DFT results

| crystal | symmetry | functional | result |
|---|---|---|---|
| orthorhombic C₄H₆ClN₃O₅ | #29 | r2SCAN+rVV10 | hole mass (along c) 5.8 m_e |
| trigonal ordered Hg₀.₂Cd₀.₈Se | #156 | r2SCAN+rVV10 | hole mass (in the ab plane) 0.67 m_e |
| monoclinic MgVCl₄ | #10 | r2SCAN+U+rVV10 | hole mass (along b) 9.4 m_e; hole mass (at 3° from a) 16 m_e; hole mass (at 3° from the normal to the ab plane) 45 m_e |
| Mg3IrO6 | R-3 | DFT (r2SCAN) | hole mass (in the ab plane) 2.6 m_e; hole mass (along c) 5.6 m_e |
| Rb2C2O4 | Pbam | DFT (r2SCAN) | hole mass (along b) 3.1 m_e; hole mass (along a) 10 m_e; hole mass (along c) 15 m_e |
| monoclinic Na₂LiCeF₈ | #10 | DFT (r2SCAN) | hole mass (across that direction) 22 m_e |
| tetragonal Zn₅In₂S₈ | #119 | DFT (r2SCAN) | hole mass (in the ab plane) 1.2 m_e; hole mass (along c) 1.1 m_e |
| orthorhombic ordered Cd₀.₇₅Zn₀.₂₅O | #65 | DFT (r2SCAN) | hole mass (along b) 0.46 m_e; hole mass (along c) 1.6 m_e; hole mass (along a) 1.6 m_e |
| orthorhombic Ba₂SiO₄ (barium orthosilicate) | #62 | DFT (r2SCAN) | hole mass (along b) 1.1 m_e; hole mass (along c) 3.6 m_e; hole mass (along a) 6.2 m_e |
| monoclinic PaO(PO₄) | #15 | DFT (r2SCAN) | hole mass (along c) 1.5 m_e; hole mass (normal to the bc plane) 11 m_e; hole mass (along b) 12 m_e |
| orthorhombic ordered InAs₀.₇₅P₀.₂₅ | #25 | r2SCAN+rVV10 | hole mass (along a) 0.30 m_e; hole mass (along c) 0.46 m_e; hole mass (along b) 0.67 m_e |
| monoclinic RbOH (rubidium hydroxide) | #11 | DFT (r2SCAN) | hole mass (along b) 1.3 m_e; hole mass (at 4° from a) 3.4 m_e; hole mass (at 4° from the normal to the ab plane) 18 m_e |
| Eu2TmTaO6 | C2/m | DFT (r2SCAN) | hole mass (along c) 38 m_e |
| orthorhombic Li₂ScReN₄ | #24 | DFT (r2SCAN) | hole mass (along b) 1.6 m_e; hole mass (along a) 1.7 m_e; hole mass (along c) 2.1 m_e |
| NaAgSn2Br6 | R3 | r2SCAN+rVV10 | hole mass (in the ab plane) 0.99 m_e; hole mass (along c) 0.98 m_e |
| K2TlYO4 | P2/m | DFT (r2SCAN) | hole mass (along b) 1.8 m_e; hole mass (at 18° from a) 1.9 m_e; hole mass (at 18° from the normal to the ab plane) 5.0 m_e |
| rhombohedral ordered Hg₀.₅Zn₀.₅S | #160 | DFT (r2SCAN) | hole mass (in the ab plane) 0.54 m_e; hole mass (along c) 2.0 m_e |
| monoclinic Sr(BF₄)F | #15 | DFT (r2SCAN) | hole mass (along the main axis) 0.72 m_e |
| trigonal NaLi₂YAs₂ | #164 | DFT (r2SCAN) | hole mass (in the ab plane) 1.2 m_e; hole mass (along c) 0.13 m_e |
| orthorhombic La₂PuTaN₅ | #36 | DFT (r2SCAN) | hole mass (along a) 1.5 m_e; hole mass (along c) 3.5 m_e; hole mass (along b) 8.6 m_e |
| trigonal Th₂N₂S | #164 | DFT (r2SCAN) | hole mass (in the ab plane) 0.67 m_e; hole mass (along c) 38 m_e |
| triclinic Ca₂Ag₅F₁₂ | #2 | DFT (r2SCAN) | hole mass (at 2° from a) 3.4 m_e; hole mass (at 10° from [01−1]) 24 m_e |
| NiAs-type MnSe | P63/mmc | DFT (r2SCAN) | hole mass (in the ab plane) 0.32 m_e; hole mass (along c) 0.65 m_e |
| Rb2ReH9 | P-62m | DFT (r2SCAN) | hole mass (along c) 4.3 m_e |